r2SCAN on HSE06 geometries predicts that Pt replacing Hf (Pt_Hf) in HZO (space group Pc) (polar orthorhombic phase, Hf and Zr in alternate (001) planes, charge -1, spin 1/2, about C1 symmetry, nucleus: Zr with 7 O at 2.03 to 2.28 Å, 3.22 Å from the atom with the most spin) has a net spin on the atom (in its Voronoi cell) of -0.002 electrons.